DFT results

formula; symmetry; system; method; remark; result
V5CAs3; P63/mcm; (0001) surface plane; BEEF-vdW, on RPBE's structures; -; BEEF-vdW adsorption energy of CO -1.15 eV
CuPd2La; I4/mmm; (101) surface plane; r²SCAN; perhaps lowered by a distortion; specific surface energy 0.87 J m⁻²
Ga3CuAs2Se2; P-4m2; neutral vacancy on the Se sublattice; r²SCAN; -; ΔM_tot per vacancy 0.00 μ_B
Ge4SiSe6; Cc; (11-2) surface plane; r2SCAN+rVV10; -; specific surface energy 0.30 J m⁻²